Calculated properties

Q: What does rev-vdW-DF2 give for a bilayer of MoSSe (S-Mo-Se from the bottom) on MoSSe (Se-Mo-S from the bottom) sliding from AbA BaB to AbA CbC stacking (bottom-up stacking notation, uppercase anions) (remark: not checked against measurements; sensitive to the choice of valence shells)?
A: The interlayer binding energy per unit area in the AbA BaB configuration is 22.34 meV/Å^2, the barrier to in-plane interlayer translation out of AbA BaB stacking is 18.94 meV per unit cell, the E<sub>barrier</sub>/area for interlayer sliding from AbA BaB is 2.100 meV/Å^2, the sliding barrier height (initial stacking AbA CbC) is 10.59 meV per unit cell and the maximum interlayer shear stress for sliding out of AbA BaB stacking is 499 MPa.

Task: estimate the DFT-LDA result for a 4-layer stack of BN in Ab Ca Ac Ca stacking (sites lettered from the bottom, anions in capitals) (remark: not checked against measurements; the LDA lacks long-range dispersion).
Answer: interlayer binding energy E<sub>b</sub> per interface 10.15 meV/Å^2

Q: What does rev-vdW-DF2 give for an antiparallel bilayer of PtS2 on H-MoTe2 sliding from AbA BaC to AbA CbA stacking (stacking written from the bottom layer up, anion sites capitalized, lattice mismatch fully accommodated by strain) (remark: not checked against measurements; sensitive to the choice of valence shells)?
A: The interlayer binding energy per unit area in the AbA BaC configuration is 21.75 meV/Å^2, the barrier to in-plane interlayer translation out of AbA BaC stacking is 26.07 meV per unit cell, the E<sub>barrier</sub>/area for interlayer sliding from AbA BaC is 2.410 meV/Å^2, the sliding barrier (out of AbA CbA stacking) is 17.31 meV per unit cell and the maximum interlayer shear stress for sliding out of AbA BaC stacking is 523 MPa.

Task: estimate the optB86b-vdW result for parallel two-layer InSe with the top layer sliding from BccB to CaaC over an AbbA bottom layer (strain: -2% biaxial, stacking order: bottom → top, anions: uppercase) (remark: not checked against measurements; sensitive to the choice of valence shells).
Answer: interlayer binding energy E<sub>b</sub> 18.89 meV/Å^2, sliding energy barrier 17.49 meV per unit cell, area-normalized sliding barrier 1.300 meV/Å^2 and theoretical shear strength for interlayer slip 287 MPa

Q: What does r2SCAN+rVV10 give for a 3-layer stack of MoSi2N4 in AbBcBbA BcCaCcB CbBaBbC stacking (bottom-up stacking notation, uppercase anions) (remark: not checked against measurements)?
A: The interlayer binding energy E<sub>b</sub> per interface is 28.05 meV/Å^2, the potential step ΔV (upper minus lower vacuum) is 130.6 mV and the 2D sheet polarization normal to the plane (positive toward the top) is 1.156 pC/m.

Task: estimate the r2SCAN+rVV10 result for a bilayer of MoSSe (Se-Mo-S from the bottom) on MoSe2 sliding from AbA BcB to AbA CaC stacking (sites lettered from the bottom, anions in capitals, strained to a common lattice) (remark: not checked against measurements).
Answer: interlayer binding energy per unit area in the AbA CaC configuration 21.16 meV/Å^2, barrier to in-plane interlayer translation out of AbA CaC stacking 14.33 meV per unit cell, E<sub>barrier</sub>/area for interlayer sliding from AbA CaC 1.550 meV/Å^2, sliding barrier (out of AbA BcB stacking) 13.82 meV per unit cell and maximum interlayer shear stress for sliding out of AbA CaC stacking 412 MPa

Task: estimate the r2SCAN+rVV10 result for a 7-layer stack of WSe2 in AbA BcB CaC AbA BcB CaC AbA stacking (sites lettered from the bottom, anions in capitals) (remark: not checked against measurements).
Answer: interlayer binding energy E<sub>b</sub> per interface 21.97 meV/Å^2

Task: estimate the DFT-LDA result for AP-stacked bilayer HfS<sub>2</sub> along the sliding path from AbC AcB to AbC BaC (bottom-up stacking notation, uppercase anions) (remark: not checked against measurements; the LDA lacks long-range dispersion).
Answer: interlayer binding energy E<sub>b</sub> 10.54 meV/Å^2

Task: estimate the r2SCAN+rVV10 result for single-layer MoS<sub>2</sub> stacked on polar single-layer Al<sub>2</sub>Se<sub>3</sub> with the α-In<sub>2</sub>Se<sub>3</sub> structure ((2×2)/(√3×√3)R30° supercell, polar layer strained to match, polarization pointing toward MoS<sub>2</sub> on its tetrahedral side) (remark: not checked against measurements).
Answer: interlayer binding energy E<sub>b</sub> 15.22 meV/Å^2, vdW gap d<sub>vdW</sub> (atomic plane to atomic plane) 3.480 angstrom, electrostatic potential offset of the upper vacuum from the lower vacuum 1.887 V and Δn<sub>e</sub> (polar layer → MoS<sub>2</sub>) 3.22 ×10¹² cm⁻²

Task: estimate the rev-vdW-DF2 result for an antiparallel PtS<sub>2</sub>-on-HfS<sub>2</sub> bilayer along the AbC AcB → AbC BaC sliding path (stacking written from the bottom layer up, anion sites capitalized, lattice mismatch fully accommodated by strain) (remark: not checked against measurements; sensitive to the choice of valence shells).
Answer: interlayer binding energy (in AbC AcB stacking) 19.10 meV/Å², sliding barrier (out of AbC AcB stacking) 20.48 meV per unit cell, sliding barrier per area (out of AbC AcB stacking) 1.845 meV/Å², sliding barrier (out of AbC BaC stacking) 10.30 meV per unit cell and peak interlayer shear stress (out of AbC AcB stacking) 400 MPa

Q: What does optB86b-vdW give for a bilayer of WSSe (Se-W-S from the bottom) on MoSe2 sliding from AbA BaB to AbA CbC stacking (stacking written from the bottom layer up, anion sites capitalized, lattice mismatch fully accommodated by strain) (remark: not checked against measurements; sensitive to the choice of valence shells)?
A: The interlayer binding energy per unit area in the AbA BaB configuration is 25.34 meV/Å^2, the barrier to in-plane interlayer translation out of AbA BaB stacking is 28.90 meV per unit cell, the E<sub>barrier</sub>/area for interlayer sliding from AbA BaB is 3.142 meV/Å^2, the sliding barrier height (initial stacking AbA CbC) is 2.80 meV per unit cell and the maximum interlayer shear stress for sliding out of AbA BaB stacking is 644 MPa.

Q: What does DFT-LDA give for a 5-layer stack of MoS2 in AbA BcB CaC BcB CaC stacking (sites lettered from the bottom, anions in capitals) (remark: not checked against measurements; the LDA lacks long-range dispersion)?
A: The interlayer binding energy E<sub>b</sub> per interface is 12.59 meV/Å^2.